Computed values

Calculations on Ba3NiO4 (I4/mmm) with GAM (remark: doubtful) yield an electron effective mass of 0.78 mₑ.
With SCAN+rVV10, we obtain for TiRuAl2 (F-43m) an electron effective mass of 0.41 mₑ.
Calculations on ordered Cs0.5Rb0.5HSe (Pm) with DFT (r2SCAN) yield an electron effective mass of 0.37 mₑ.
Calculations on Rb2SeI4 (I4/mmm) with LAK yield an electron effective mass of 0.47 mₑ.
With DFT (r2SCAN), we obtain for ordered SrBr0.75Cl1.25 (Pm) an electron effective mass of 0.40 mₑ.
With DFT (r2SCAN), we obtain for In3Ga2AlP6 (P3m1) an electron effective mass of 0.20 mₑ.
With WC, we obtain for In3GaSeS3 (Pm) an electron effective mass of 0.47 mₑ.
With r²SCAN+rVV10, we obtain for ordered Cs1.5Rb0.5AgBi (Pm) an electron effective mass of 0.21 mₑ.
With DFT (r2SCAN), we obtain for In4BP3Sb2 (Cm) (remark: doubtful: the gap is so narrow that the bands may be inverted) an electron effective mass of 0.24 mₑ.
With HISS, we obtain for Al7As5Sb2 (R3m) an electron effective mass of 0.32 mₑ.
Calculations on ordered LiMg0.5Zn0.5Sb (P-4m2) with DFT (r2SCAN) (remark: doubtful) yield an electron effective mass of 0.21 mₑ.
With DFT (r2SCAN), we obtain for ordered GaP0.8As0.2 (I-4m2) (remark: doubtful) an electron effective mass of 0.30 mₑ.
Calculations on ordered Sr0.25Ca0.75O2 (P2) with mTASK yield an electron effective mass of 1.67 mₑ.
Calculations on ordered AlP0.5As0.25Sb0.25 (Pmm2) with PBEsol+D3(BJ)-ATM+SOC yield an electron effective mass of 0.26 mₑ.
Calculations on Mg3Hf3Ir3InGa2 (Imm2) with DFT (r2SCAN) (remark: doubtful) yield an electron effective mass of 1.21 mₑ.
Calculations on half-Heusler YNiBi (F-43m) (at p = 4 GPa) with WC (remark: doubtful: the gap is so narrow that the bands may be inverted) yield an electron effective mass of 0.69 mₑ.
Calculations on CaZnW2O8 (I-4) with hybrid DFT (HSE06) yield an electron effective mass of 0.94 mₑ.
With DFT (r2SCAN), we obtain for Cd4Zn2Se5Te (P3m1) an electron effective mass of 0.09 mₑ.
With HLE17, we obtain for K2Pd2PtTe4 (C2/m) (remark: doubtful) an electron effective mass of 0.69 mₑ.
Calculations on ordered Ga0.2Al0.8P0.8As0.2 (R3m) with hybrid DFT (HSE06) yield an electron effective mass of 0.32 mₑ.
With TASK, we obtain for Cd2HgS2Te (P3m1) (remark: doubtful: the gap is so narrow that the bands may be inverted) an electron effective mass of 0.09 mₑ.
With DFT (r2SCAN), we obtain for ordered Mg0.5Cd0.25Zn0.25Se (Cm) an electron effective mass of 0.17 mₑ.
With DFT (r2SCAN), we obtain for HgGa4P4S (R3m) an electron effective mass of 0.13 mₑ.
Calculations on PbHg2ZnTe4 (P-4m2) with r²SCAN+rVV10+SOC (remark: doubtful: the gap is so narrow that the bands may be inverted) yield an electron effective mass of 0.16 mₑ.
Calculations on MgZn5GeO8 (Immm) with DFT (r2SCAN) yield an electron effective mass of 0.27 mₑ.
With SCAN, we obtain for LiNbOsSi (F-43m) an electron effective mass of 0.30 mₑ.
With DFT (r2SCAN), we obtain for Sr3GaPO3 (P63/mmc) an electron effective mass of 0.24 mₑ.
Calculations on Au3NbSe3Te (R3m) with DFT (PBEsol) yield an electron effective mass of 0.23 mₑ.
With r²SCAN+rVV10, we obtain for LiBaSrCuO4 (Pmmm) (remark: doubtful) an electron effective mass of 1.36 mₑ.
With r²SCAN+D4, we obtain for KNa3C4N4 (Pm) an electron effective mass of 1.79 mₑ.
Calculations on ordered SrTe0.2S0.6Se0.2 (Cm) with DFT (r2SCAN) (remark: doubtful) yield an electron effective mass of 0.40 mₑ.
Calculations on PbSiS2Se2 (C2) with DFT (r2SCAN) yield an electron effective mass of 0.56 mₑ.